First-principles data

Task: estimate the r2SCAN meta-GGA result for BaGe (space group Cmcm) (r2SCAN structure, axes c < a < b).
Answer: ballistic conductance per area (across the (001) plane) 0.141 ×10¹⁵ S/m², ballistic conductance per area (across the (100) plane) 0.0965 ×10¹⁵ S/m², ballistic conductance per area (across the (010) plane) 0.0449 ×10¹⁵ S/m², ballistic conductance per area (across the (110) plane) 0.0933 ×10¹⁵ S/m², ballistic conductance per area (across the (101) plane) 0.127 ×10¹⁵ S/m² and ballistic conductance per area (across the (011) plane) 0.134 ×10¹⁵ S/m²

Task: estimate the RPBE//r2SCAN+rVV10 result for the reaction HCl(g) → HCl(surface, split or whole) on 4H-SiC(0001), with one H on each top Si atom, after adsorbing 6.1 HCl per nm² (0.98 nm² cell) (remark: r2SCAN+rVV10 missed its lab check on metals; a rebuilt layer, which a real surface needn't reach; on the hexagonally stacked one of this polytype's two terraces).
Answer: mean reaction energy (from zero up to this coverage) -0.21 eV and mean reaction energy (from 4.1 per nm² up to this coverage) -0.28 eV

Task: estimate the DFT (PBEsol) result for Hf-Si divacancy in HfSi (space group No. 62) (remark: the same calculation in r2SCAN missed its lab check on diffusion in compounds).
Answer: effective formation energy (stoichiometric crystal at 300 °C) 4.10 eV

Task: estimate the transition-state theory on r2SCAN+rVV10 result for the reaction Ru(dmbd)(CO)2* + H2 → Ru(dmbd)(CO)2(H2) (which leaves the surface) on β-Si3N4(0001) with 6.0 OH and 6.0 NH per nm², carrying the product of Ru(dmbd)(CO)3 → Ru(dmbd)(CO)2* + CO (supercell area 1.50 nm², p$_{gas}$ = 10 Pa) (remark: not checked against measurements; the saddle may be that of another motion; the slab has a lower form).
Answer: log10 of the net rate per site in s⁻¹, ignoring competing reactions (150 °C) -0.9, log10 of the net rate per site in s⁻¹, ignoring competing reactions (250 °C) 0.1, log10 of the net rate per site in s⁻¹, ignoring competing reactions (350 °C) 0.9 and log10 of the net rate per site in s⁻¹, ignoring competing reactions (450 °C) 1.4

Q: What does r2SCAN-D4/SMD//B3LYP-D4 with 12 explicit outer waters give for the ligand exchange reaction [Ga(H$_{2}$O)$_{6}$]³⁺ + C$_{2}$H$_{3}$O$_{2}$⁻ → [Ga(C$_{2}$H$_{3}$O$_{2}$)(H$_{2}$O)$_{5}$]²⁺ + H$_{2}$O in water (ligand, in any protonation state: acetate) (remark: the same calculation in ωB97M-V/SMD missed its lab check; the method's mean absolute error on like measurements is 1.9 log units; a structure keeps a stray imaginary mode)?
A: The log10 of the binding constant at 25 °C is 4.8.

Task: estimate the B3LYP-D4/C-PCM with 12 explicit outer waters result for [PbF$_{3}$]- (solvent: water) (trigonal-pyramidal coordination, total spin 0).
Answer: mean bond length from Pb to F 2.266 Å, number of hydrogen bonds donated to the outer waters 0.00 and number of hydrogen bonds accepted from the outer waters 6

Q: What does PBEsol on r2SCAN+rVV10 geometries give for substitutional Ta on the Ti site at the (101)-oriented head-to-tail 90° domain wall of tetragonal PbTiO$_{3}$ (charge state +1, defect at fractional coordinates (0.5, 0.5, 0.5) of the nonpolar parent cell, one defect per 89 Å² of domain wall) (remark: not checked against measurements; the periodic cell distorts the wall's potential step; uncorrected for its images' field, which can attract the wall; a lower bound)?
A: The highest overall climb for the wall to pass the defect (easier direction) is 0.128 eV and the highest overall climb for the wall to pass the defect (harder direction) is 0.158 eV.

Task: estimate the a collision-limit estimate on CCSD(T)//PBE0-D3(BJ) result for the gas-phase reaction Pt(CO)3(PEt3) → Pt(CO)2(PEt3) + CO (remark: not checked against measurements).
Answer: log10 of an upper bound on the high-pressure rate constant in s⁻¹ (200 °C) 12.3

Q: What does a collision-limit estimate on ωB97M(2)//PBE0-D3(BJ) give for the gas-phase reaction Ir(iPr-amd)(CO)2 → Ir(iPr-amd)(CO) + CO (iPr-amd: N,N'-diisopropylacetamidinato) (remark: not checked against measurements)?
A: The log10 of an upper bound on the high-pressure rate constant in s⁻¹ (200 °C) is -13.1, the log10 of an upper bound on the high-pressure rate constant in s⁻¹ (300 °C) is -7.7 and the log10 of an upper bound on the high-pressure rate constant in s⁻¹ (400 °C) is -3.9.

Q: What does DFT-LDA give for wurtzite AlN doped with 4.17% Y on the cation sites (zero external stress, single Al$_{46}$Y$_{2}$N$_{48}$ SQS cell, concerted ferroelectric switching via layered hexagonal geometry) (remark: not checked against measurements)?
A: The switching barrier is 188.6 meV per formula unit and the energy of the reversed state relative to the start, with the dopants left in place is 0.0 meV per formula unit.

Task: estimate the HSE06 hybrid DFT result for interstitial O in amorphous In-Ga-Zn oxide (In:Ga:Zn = 4:1:1) (at a site where it rests at charge 0 as a peroxide ion, with O bonded to Ga at 1.94 Å, Zn at 2.11 Å, In at 2.47 Å, and O bonded to In at 2.25 Å, In at 2.29 Å) (remark: a learned potential made the glass; not checked against measurements, and a related check on crystals missed; one site in one model).
Answer: transition level above valence band (0/-2) 1.53 eV

Task: estimate the HSE06 on r2SCAN geometries result for an O atom (bonded to 1 Ga and 3 Zn; to 1 Ga and 2 Zn without the defect; 2.69 Å from the defect) at an O vacancy (charge 0; the missing O was bonded to 1 In, 1 Ga and 1 Zn; nearest metals Zn at 1.5 Å, Ga at 1.6 Å, In at 2.5 Å, Ga at 3.1 Å and Ga at 3.1 Å) in amorphous In-Ga-Zn oxide (In:Ga:Zn = 1:3:2) (remark: such values missed their lab check; a learned potential made the glass).
Answer: quadrupole coupling C_Q of ¹⁷O 3.41 MHz

Q: What does PBEsol on rescaled r2SCAN geometries give for the Mn-F pair (Mn on Al's site and F off-centre on a vacant Al site) in Al (space group Fm-3m) (108-site supercell, 4.40 Å apart, on lattice sites 4.88 Å apart, sharing 1 host neighbour, F beside 3 Al) (remark: the same calculation in r2SCAN missed its lab check on indium's pairs in Cu and Ag; takes r2SCAN's k-mesh correction, which is too large for this functional; may include binding to the vacancy beside F; may not be converged with the k-mesh)?
A: The binding energy (positive if they attract) is 0.060 eV.

Task: estimate the PBE0-D3(BJ)/SMD//B3LYP-D4 with 12 explicit outer waters result for the reaction of [WO(O$_{2}$)(OH)$_{2}$(H$_{2}$O)$_{2}$] with H$_{2}$O$_{2}$ in water to give [WO(O$_{2}$)$_{2}$(H$_{2}$O)$_{2}$] and 2 H$_{2}$O (ligand, in any protonation state: peroxide) (remark: not checked against measurements, and ωB97M-V/SMD's mean absolute error on binding constants is 1.8 log units).
Answer: log10 of the equilibrium constant at 25 °C 5.2

Q: What does RPBE give for copper at the coincidence-lattice interface of rhodium (111) with the titanium-terminated (111) face of TiN (1 solute per 1.00 nm², 16:13 surface unit cell match, twist angle 13.9°, TiN strain -0.4% and -0.4%) (remark: not checked against measurements; an idealized interface, with no sites tried inside the TiN)?
A: The segregation energy from a substitutional site in bulk Rh (negative if bound) (most stable site) is -0.17 eV.

Task: estimate the HSE06 + transition-state theory with r2SCAN prefactors result for interstitial H in a-InGaZnO$_{4}$ at a reduced density of 5.24 g/cm³ (model 5 (168 atoms/cell)) (remark: a learned potential made the glass; the activation energy is too high, to judge by measurements).
Answer: log10 of the defect's diffusivity in cm²/s (charge +1, at 100 °C) -15.7, log10 of the defect's diffusivity in cm²/s (charge +1, at 200 °C) -12.8, log10 of the defect's diffusivity in cm²/s (charge +1, at 300 °C) -11.0 and log10 of the defect's diffusivity in cm²/s (charge +1, at 400 °C) -9.7